Simulation summary

NiAs-type ScTe (P63/mmc), (11-20) surface, 18.2 Å film / r2SCAN meta-GGA / surface formation energy: 0.75 J/m^2
Y6RhZn5 (Cmmm), (010) surface, 14.8 Å film / GGA-PBEsol / surface formation energy: 1.21 J/m^2
HgCd$_{2}$Mg$_{2}$Te$_{5}$ (Imm2), (100) slab, d$_{slab}$ = 4.6 Å / GGA-PBEsol / surface formation energy: 0.25 J/m^2
Cu$_{4}$Ti$_{3}$Ge$_{2}$ (P$\bar{6}$2m), (10$\bar{1}$0) slab, d$_{slab}$ = 10.6 Å / r2SCAN meta-GGA / surface formation energy: 2.03 J/m^2
La2AgAs (Cmcm), (110) surface, 8.0 Å film / GGA-PBEsol / surface formation energy: 0.92 J/m^2
InBa (Cmcm), (010) slab, d$_{slab}$ = 6.2 Å / r2SCAN meta-GGA / surface formation energy: 0.37 J/m^2
In$_{3}$PdCa$_{3}$Ge$_{2}$ (P$\bar{6}$2m), (10$\bar{1}$0) slab, d$_{slab}$ = 12.6 Å / GGA-PBEsol / surface formation energy: 0.96 J/m^2
vacancy-ordered double perovskite Cs2TeBr6 (Fm-3m), (111) surface, 18.8 Å film / DFT-LDA (remark: doubtful: it includes the strain energy of another functional's geometry) / surface formation energy: 0.10 J/m^2